Computed values

Crystal  Case  Method  Remark  Bader charge on the attacked In atom [e]  AIM charge on the departing oxygen atom [e]  Bader charge of the bromine from the molecule [e]  Transferred-H Bader charge [e]
glassy InGaZnO4  reaction In-O + HBr → In-Br + H-O of one molecule with one In-O bond, at one 2.07 Å bond picked for a low product, with the attacked In bonded to 6 O, and the leaving O to 1 Ga and 2 In at angles of 98° and 159° to the bond, in the product  r2SCAN+rVV10  a learned potential made the glass; other bonds change too; the molecule falls apart with no barrier  1.88  -1.32  -0.58  0.62